Calculated properties

Task: estimate the DFT-r2SCAN result for the interfacial hydrogen interstitial in coincidence-matched C54-TiSi2(001)/TiN(111) with the TiN slab terminated by N (most stable site, solute coverage 1 atom/1.38 nm², coincidence of 7:19 surface cells, twist angle 4.2°, in-plane strain in TiN of -3.1% and -3.6%, axes ordered a < b < c) (remark: an idealized interface, with no sites tried inside the TiN).
Answer: distance between the hydrogen solute and its closest silicon neighbor 1.66 Å, distance between the hydrogen solute and its closest titanium neighbor 1.90 Å, q_Bader of the H solute -0.67 e and H solute Voronoi volume 9.5 Å3